With DFT-r2SCAN, we obtain for the Na interstitial near the SiO2/Si(001) interface (model 2) (0.3 Å into the amorphous SiO2 from interface 1, bonded to 5 O at charge +1) (remark: one site in one model; shallow levels aren't counted) an equilibrium charge state for any Fermi level position in the Si gap of 1 e.